Calculated properties

compound	symmetry	functional	remark	atomic volume [Å³/atom]
CuFr2F5	No. 123	PBEsol	doubtful	21.8
LiSeO2F	No. 11	PBEsol	-	13.5
HgMgBeSe3	No. 8	MACE-MPA-0 (machine-learned potential)	-	24.5
PdCoTi6	No. 139	PBEsol	-	15.1